Simulation summary

Task: estimate the r2SCAN meta-GGA result for Rh6SrSiAs3 (#187).
Answer: reflection dip wavelength λ_dip 570 nm and reflectance at the local minimum of the reflection spectrum 50 %